Computed values

According to transition-state theory on rev-vdW-DF2//r2SCAN+rVV10, the reaction [C2H3O2]* + Mo(NtBu)2(NMe2)2 → NMe2* + [C2H3O2]Mo(NtBu)2(NMe2)* (Mo(NtBu)2(NMe2)2 = bis(tert-butylimido)bis(dimethylamido)molybdenum) at a full inhibitor layer of acetic acid (bound by AcOH → C2H3O2* + ½ H2; 7.4 per nm²), less one molecule per cell, on pristine W(110) (1.48 nm² supercell, gas pressure 10 Pa) (remark: not checked against measurements; from a constrained structure, not a true saddle; with estimated vibrations) has a log10 k_fwd (k_fwd in s⁻¹, adsorbed reactant) at 250 °C of -40.0.
According to PBE0-D3(BJ)//ωB97X-D3(BJ), gaseous W(CO)(PH3) (name: carbonyl(phosphine)tungsten) (remark: the singlet is spin-contaminated, so the true gap is probably about twice this) has an E(singlet) − E(triplet) of 0.31 eV.